monoclinic In₂Al₂N₃P (Pm, no. 6), neutral Al vacancy (next to 3 N and 1 P), 32-atom cell, from the pure elements
functional: vdW-DF
remark: doubtful: it includes the strain energy of another functional's geometry
formation energy: 2.38 eV

tetragonal Mg₂Rh₅NiB₂ (P4/mbm, no. 127), neutral Ni vacancy, 40-atom cell, from the pure elements
functional: r²SCAN
formation energy: 1.26 eV

orthorhombic Pd₃Cu₅ (Cmmm, no. 65), neutral Cu vacancy (site 3 of 3), 32-atom cell, Pd-rich
functional: PBEsol
formation energy: 1.27 eV

monoclinic MgSn₂HgSe₄ (P2/m, no. 10), neutral Mg antisite on the Sn site (site 1 of 2), 32-atom cell, from the pure elements
functional: SG4
formation energy: -1.45 eV